r²SCAN run on tetragonal TiVC2 (space group P4/mmm) finished: energy of formation = -0.80 eV/atom